{"compound": "orthorhombic Mn2O5Ti", "space_group": "Cmc2_1", "method": "r²SCAN+U", "maximum local moment m_max [μ_B]": 3.35, "saturation magnetisation μ_0M_s [T]": 1.01, "magnetic energy difference ΔE = E_other − E_FM (lowest-energy other order) [meV per magnetic atom]": 3}